{"formula": "Nb6Sr7O21", "sg": "R-3", "case": "neutral O vacancy, Wyckoff position 18f (0.0, 0.44, 0.14), in the O-rich limit", "xc": "r2SCAN", "defect formation energy (no ionic relaxation) [eV]": 6.60, "change in net magnetisation [Bohr magnetons]": 0.0}
{"formula": "Ga2Co3La", "sg": "P6/mmm", "case": "neutral La vacancy, Wyckoff 1a, (x, y, z) = (0, 0, 0), La-rich chemical potentials", "xc": "r2SCAN", "defect formation energy (no ionic relaxation) [eV]": 2.69, "change in net magnetisation [Bohr magnetons]": 2.7}
{"formula": "Cr4NiZnS8", "sg": "F-43m", "case": "neutral Ni vacancy, at the Ni-rich extreme", "xc": "r2SCAN", "defect formation energy (no ionic relaxation) [eV]": 1.86, "change in net magnetisation [Bohr magnetons]": 0.0}
{"formula": "ZrMnSi2", "sg": "Immm", "case": "neutral Mn vacancy, site 4g at 0 0.25 0, Mn-rich", "xc": "r2SCAN", "defect formation energy (no ionic relaxation) [eV]": 2.18, "change in net magnetisation [Bohr magnetons]": 3.3}
{"formula": "SrPt2", "sg": "Fd-3m", "case": "neutral Sr vacancy, Sr-rich", "xc": "r2SCAN", "defect formation energy (no ionic relaxation) [eV]": 2.73, "change in net magnetisation [Bohr magnetons]": 0.0}
{"formula": "CuP2O6", "sg": "C2/c", "case": "neutral Cu vacancy, Wyckoff 4e, x = 0, y = 0.55, z = 0.25, copper-rich growth conditions", "xc": "r2SCAN", "defect formation energy (no ionic relaxation) [eV]": 5.79, "change in net magnetisation [Bohr magnetons]": 0.9}
{"formula": "SbO5As", "sg": "P2_12_12_1", "case": "neutral As vacancy, at the As-rich extreme", "xc": "r2SCAN", "defect formation energy (no ionic relaxation) [eV]": 12.49, "change in net magnetisation [Bohr magnetons]": 1}
{"formula": "CaZn2Si2O7·H2O", "sg": "Aea2", "case": "neutral H vacancy, at the H-rich extreme", "xc": "r2SCAN", "defect formation energy (no ionic relaxation) [eV]": 3.27, "change in net magnetisation [Bohr magnetons]": 1}
{"formula": "NaMgH3", "sg": "Pnma", "case": "neutral Na vacancy, Na-rich", "xc": "r2SCAN", "defect formation energy (no ionic relaxation) [eV]": 3.66}
{"formula": "SnHgYb", "sg": "P6_3mc", "case": "neutral Sn vacancy, at the Sn-rich extreme", "xc": "r2SCAN", "defect formation energy (no ionic relaxation) [eV]": 1.77, "change in net magnetisation [Bohr magnetons]": 0.0}
{"formula": "FeCuCa2O3Se", "sg": "P4/nmm", "case": "neutral Se vacancy, at the Se-rich extreme", "xc": "r2SCAN", "remark": "Another defect let the crystal relax to a form that is 2 meV per atom lower, so the crystal is unstable at 0 K, and these numbers are for the undistorted form", "defect formation energy (no ionic relaxation) [eV]": 3.34, "change in net magnetisation [Bohr magnetons]": 0.0}
{"formula": "MoY2O6", "sg": "C2/c", "case": "neutral Y vacancy, Wyckoff 4e, x = 0, y = 0.64, z = 0.25, yttrium-rich growth conditions", "xc": "r2SCAN", "defect formation energy (no ionic relaxation) [eV]": 15.04, "change in net magnetisation [Bohr magnetons]": 1}
{"formula": "Zn3Rh4Nb2", "sg": "C2/m", "case": "neutral Rh vacancy, Rh-rich chemical potentials, position 4i, (x, y, z) = (0.34, 0, 0.11)", "xc": "r2SCAN", "defect formation energy (no ionic relaxation) [eV]": 2.47, "change in net magnetisation [Bohr magnetons]": 0.0}
{"formula": "CsCl-type CoSi", "sg": "Pm-3m", "case": "neutral Si vacancy, Si-rich", "xc": "r2SCAN", "defect formation energy (no ionic relaxation) [eV]": -0.62, "change in net magnetisation [Bohr magnetons]": -0.9}
{"formula": "Cu3RuY4", "sg": "P4/mmm", "case": "neutral Y vacancy, 2g site at (0, 0, 0.37), under Y-rich conditions", "xc": "r2SCAN", "defect formation energy (no ionic relaxation) [eV]": 2.69, "change in net magnetisation [Bohr magnetons]": 0.0}
{"formula": "SrCaSn2O6", "sg": "Pmn21", "case": "neutral O vacancy, site 2a at 0 0.28 0.57, O-rich", "xc": "r2SCAN", "defect formation energy (no ionic relaxation) [eV]": 4.91, "change in net magnetisation [Bohr magnetons]": 0.0}
{"formula": "NbP", "sg": "I41md", "case": "neutral Nb vacancy, Nb-rich", "xc": "r2SCAN", "defect formation energy (no ionic relaxation) [eV]": 5.02, "change in net magnetisation [Bohr magnetons]": 0.0}
{"formula": "Ruddlesden–Popper Sr3Ti2O7", "sg": "I4/mmm", "case": "neutral O vacancy, site 2b at 0 0 0.5, O-rich", "xc": "r2SCAN", "defect formation energy (no ionic relaxation) [eV]": 6.27, "change in net magnetisation [Bohr magnetons]": 0.0}
{"formula": "ordered InSb0.125As0.875", "sg": "F-43m", "case": "neutral As vacancy, 24g site at (0.5, 0.25, 0.25), under As-rich conditions", "xc": "r2SCAN+rVV10", "defect formation energy (no ionic relaxation) [eV]": 3.31}
{"formula": "Ga2PtCa", "sg": "Cmcm", "case": "neutral Ga vacancy, at the Ga-rich extreme", "xc": "r2SCAN", "defect formation energy (no ionic relaxation) [eV]": 1.82, "change in net magnetisation [Bohr magnetons]": 0.0}
{"formula": "CaSr2P4", "sg": "Fdd2", "case": "neutral P vacancy, 16b position, fractional coordinates (0.08, 0.5, 0.49), phosphorus-rich conditions", "xc": "r2SCAN+rVV10", "defect formation energy (no ionic relaxation) [eV]": 2.01, "change in net magnetisation [Bohr magnetons]": 1}
{"formula": "Zn2Zr4N", "sg": "Fd-3m", "case": "neutral N vacancy, at the N-rich extreme", "xc": "r2SCAN", "defect formation energy (no ionic relaxation) [eV]": 4.88, "change in net magnetisation [Bohr magnetons]": 0.0}
{"formula": "SrIn2", "sg": "P63/mmc", "case": "neutral Sr vacancy, Sr-rich", "xc": "r2SCAN", "defect formation energy (no ionic relaxation) [eV]": 2.35}
{"formula": "MgZnO2", "sg": "P3m1", "case": "neutral Zn vacancy, Zn-rich", "xc": "r2SCAN", "defect formation energy (no ionic relaxation) [eV]": 6.99, "change in net magnetisation [Bohr magnetons]": 2}
{"formula": "Mo2SeS3", "sg": "P-6m2", "case": "neutral Mo vacancy, site 1b at 0 0 0.5, Mo-rich", "xc": "r2SCAN+rVV10", "defect formation energy (no ionic relaxation) [eV]": 6.20, "change in net magnetisation [Bohr magnetons]": 0.0}
{"formula": "ordered CdTe0.25Se0.75", "sg": "P-43m", "case": "neutral Se vacancy, at the Se-rich extreme", "xc": "r2SCAN+rVV10", "defect formation energy (no ionic relaxation) [eV]": 3.72, "change in net magnetisation [Bohr magnetons]": 0.0}
{"formula": "SnPbTe2", "sg": "R-3m", "case": "neutral Sn vacancy, at the Sn-rich extreme", "xc": "r2SCAN+rVV10", "defect formation energy (no ionic relaxation) [eV]": 0.91, "change in net magnetisation [Bohr magnetons]": 0.0}
{"formula": "ordered W0.5Mo0.5S2", "sg": "Amm2", "case": "neutral W vacancy, at the W-rich extreme", "xc": "r2SCAN+rVV10", "defect formation energy (no ionic relaxation) [eV]": 7.42, "change in net magnetisation [Bohr magnetons]": 0.0}
{"formula": "OsNb2B2", "sg": "P4/mnc", "case": "neutral Os vacancy, at the Os-rich extreme", "xc": "r2SCAN", "defect formation energy (no ionic relaxation) [eV]": 2.49, "change in net magnetisation [Bohr magnetons]": 0.0}
{"formula": "CdCu2SiS4", "sg": "Pmn2_1", "case": "neutral Si vacancy, at the Si-rich extreme", "xc": "r2SCAN", "defect formation energy (no ionic relaxation) [eV]": 5.09}
{"formula": "Mg4TeSe3", "sg": "R3m", "case": "neutral Se vacancy, site 3a at 0 0 0.06, Se-rich", "xc": "r2SCAN+rVV10", "defect formation energy (no ionic relaxation) [eV]": 4.90, "change in net magnetisation [Bohr magnetons]": 0.0}
{"formula": "ErCo3Si2", "sg": "Imma", "case": "neutral Si vacancy, Si-rich", "xc": "r2SCAN", "defect formation energy (no ionic relaxation) [eV]": 3.99}